Computed values

crystal	symmetry	case	functional	remark	result
La4SeS3Po2	Cm	-	HSE06	doubtful: it includes the strain energy of another functional's geometry	energy of mixing from La2S2Po and La2Se2Po in the P-3m1 structure 6.143 meV/atom
MgCd3S4	P-43m	-2.4% biaxial strain in the (001) plane	r2SCAN	-	volume 24.3 Å³/atom
ordered AuBr0.5I0.5	P-421m	-	HSE06+D3(BJ)	doubtful: it relaxed to a cell whose proportions differ from the given one's by over 8%	lowest optical phonon at the zone centre (negative if imaginary) 23.81 cm⁻¹
Ta2V3Nb	R-3m	-	r2SCAN	-	formation energy -0.05 eV/atom
HgCd4Se4Te	Imm2	-	Stillinger-Weber (force field)	without LO-TO splitting	highest zone-center phonon 253 cm-1
Ba2Y2Li3Ag	I4mm	-	r2SCAN+SOC	-	formation energy 0.03 eV/atom
NbCo4Al	F-43m	-0.75% [001] uniaxial strain	LAK	-	density of states within about 0.2 eV of the Fermi level 1.135 states/eV per atom
RuGe2Al6	P-62m	-	HSE06	-	volume 16.4 Å³/atom
PdMn7	Fm-3m	(001) plane strained biaxially by -3%	MVS	doubtful	density of states within about 0.2 eV of the Fermi level 1.223 states/eV per atom; spin polarisation near the Fermi level 20.21 %; largest spin moment on one atom 3.235 μB
CsO2F2	C2/m	-	AM05	-	volume 26.2 Å³/atom
MoNi4	I4/m	-	PBEsol	-	density of states within about 0.2 eV of the Fermi level 1.030 states/eV per atom; Drude plasma energy (mean over directions) 3.249 eV; Drude plasma energy (along c) 3.738 eV; resistivity times mean free path, ρλ (mean over directions) 10.33 10⁻¹⁶ Ω m²; resistivity times mean free path, ρλ (in the basal plane) 11.56 10⁻¹⁶ Ω m²; resistivity times mean free path, ρλ (along c) 8.516 10⁻¹⁶ Ω m²
WTiRuNi	Pmmm	-	optPBE-vdW	-	formation energy -0.17 eV/atom
KBaBO3	C2/m	-	HSE06	-	theoretical band gap 5.13 eV
Cu2SiO4	I-42d	(001)-plane biaxial strain: +1.6%, cell clamped out of plane	r2SCAN	-	mean distance to the nearest neighbour 1.730 Å; shortest distance from Si to its first shell of neighbours 1.640 Å; longest distance from Si to its first shell of neighbours 1.640 Å
In2AlP2As	Cm	at 0.5 GPa	HSE06	-	longest distance from In to its first shell of neighbours 2.658 Å; change in volume -0.690 %
La3N2S	C2/m	-	LDA	-	volume 20.0 Å³/atom